DFT results

Compound & Theory & Remark & Eth (thermochemical, 0 K) [eV] \\
\hline
gas-phase negative ion formation via e⁻ + AsOCl → AsO⁻ + Cl & CCSD(T)//ωB97X-D3(BJ) & not checked against measurements & 2.13 \\